compound; case; functional; remark; effective polar optical phonon frequency [cm^-1]
Ba/Nb co-doped tetragonal ZrO2 (P42/nmc) with 6.25% Ba and 12.5% Nb on the cation sites; cell and ions relaxed to zero stress, single Zr26Nb4Ba2O64 SQS cell; r2SCAN+rVV10; "the tetragonal cell is distorted, and is tetragonal only on average; the cell is held, and may deform if free"; 242